DFT results

1. TbPt2Ge2 (space group P4/nmm): DFT (r2SCAN) ε2 at 3 eV excluding the intraband (Drude) term 10, ε2 at 5 eV excluding the intraband (Drude) term 8.0
2. La2AgZn3Ga4 (space group P-4m2): DFT (r2SCAN) ε2 at 0.5 eV excluding the intraband (Drude) term 53, ε2 at 0.75 eV excluding the intraband (Drude) term 38, ε2 at 1 eV excluding the intraband (Drude) term 28, ε2 at 1.25 eV excluding the intraband (Drude) term 22, ε2 at 1.5 eV excluding the intraband (Drude) term 25, ε2 at 2 eV excluding the intraband (Drude) term 23
3. Os2MnAl (space group Fm-3m): DFT (r2SCAN) ε2 at 3 eV excluding the intraband (Drude) term 27, ε2 at 5 eV excluding the intraband (Drude) term 11
4. Nb9Ni4Si (space group No. 140): DFT (r2SCAN) ε2 at 0.5 eV excluding the intraband (Drude) term 120, ε2 at 0.75 eV excluding the intraband (Drude) term 101, ε2 at 1 eV excluding the intraband (Drude) term 70, ε2 at 1.25 eV excluding the intraband (Drude) term 55, ε2 at 1.5 eV excluding the intraband (Drude) term 41, ε2 at 2 eV excluding the intraband (Drude) term 30
5. BaCa2Cu (space group No. 63): DFT (r2SCAN) ε2 at 3 eV excluding the intraband (Drude) term 3.5, ε2 at 5 eV excluding the intraband (Drude) term 2.7
6. SmIr2B2 (space group Fddd): DFT (r2SCAN) ε2 at 3 eV excluding the intraband (Drude) term 14, ε2 at 5 eV excluding the intraband (Drude) term 8.1
7. NbIr5Al4 (space group No. 123): DFT (r2SCAN) ε2 at 0.5 eV excluding the intraband (Drude) term 33, ε2 at 0.75 eV excluding the intraband (Drude) term 16, ε2 at 1 eV excluding the intraband (Drude) term 10, ε2 at 1.25 eV excluding the intraband (Drude) term 13, ε2 at 1.5 eV excluding the intraband (Drude) term 17, ε2 at 2 eV excluding the intraband (Drude) term 19
8. LiScMgPt (space group No. 216): DFT (r2SCAN) ε2 at 3 eV excluding the intraband (Drude) term 9.5, ε2 at 5 eV excluding the intraband (Drude) term 5.7